DFT results

alpha-SnO (P4/nmm), interstitial H, in the growth that favours it most, with chemical potentials relative to the elements of -0.71 eV for H; r2SCAN+rVV10 with HSE06 band edges (remark: an unsure finite-size correction; not checked against measurements); defect formation energy of the +1 charge state for E_F at the valence band edge 1.57 eV; defect formation energy of the -1 charge state for E_F at the valence band edge 2.64 eV; energy of defect formation with the Fermi level at the gap centre 1.71 eV
cristobalite-like germanium diselenide (#122), silicon interstitial, in the growth that favours it most, with chemical potentials relative to the elements of -0.67 eV for Si; r2SCAN+rVV10 with HSE06 band edges (remark: a lower state may be missing; not checked against measurements); defect formation energy of the +2 charge state for E_F at the valence band edge 0.84 eV; defect formation energy of the +1 charge state for E_F at the valence band edge 1.63 eV; defect formation energy of the 0 charge state for E_F at the valence band edge 2.67 eV; defect formation energy of the -1 charge state for E_F at the valence band edge 4.05 eV; defect formation energy of the -2 charge state for E_F at the valence band edge 5.69 eV; defect formation energy of the -3 charge state for E_F at the valence band edge 8.25 eV
alpha-gallium nitride, substitutional scandium on the gallium site, in the growth that favours it most, with chemical potentials relative to the elements of -3.06 eV for Sc and 0 eV for Ga; r2SCAN with HSE06 band edges (remark: not checked against measurements); defect formation energy of the 0 charge state for E_F at the valence band edge 1.09 eV; energy of defect formation with the Fermi level at the gap centre 1.09 eV
ScAl7N8 (#8), substitutional silicon on the nitrogen site, an ordered alloy, on the 2a site with 4 Al neighbours at a mean 1.94 Å, in the growth that favours it most, with chemical potentials relative to the elements of 0 eV for Si and -2.61 eV for N; r2SCAN with HSE06 band edges (remark: the host itself is unstable; the chemical potentials are unsure; not checked against measurements); defect formation energy of the +2 charge state for E_F at the valence band edge 1.06 eV; defect formation energy of the +1 charge state for E_F at the valence band edge 2.58 eV; defect formation energy of the 0 charge state for E_F at the valence band edge 4.83 eV; defect formation energy of the -1 charge state for E_F at the valence band edge 7.71 eV; defect formation energy of the -2 charge state for E_F at the valence band edge 13.49 eV; energy of defect formation with the Fermi level at the gap centre 4.83 eV